With PBEsol ΔSCF on r2SCAN+rVV10 geometries, we obtain for a C atom (in C4H9AlO; bonded to 3 H and C; one of 2 alike) of the adsorbed product of the step O-AlMe(OiPr)* + H → O-AlMe(OCMe2)* + H2 (earlier: AlMe2(OiPr) monomer binds at O-H and loses Me as CH4) on α-cristobalite SiO2(101) with 4.9 single silanols per nm² (coverage 0.61 per nm²) (remark: its lab check passed, but had no case like this; the product may have lower forms) a core-level C 1s binding energy (from the vacuum level of the adsorbate-free surface, calibrated to one measured line) of 289.94 eV.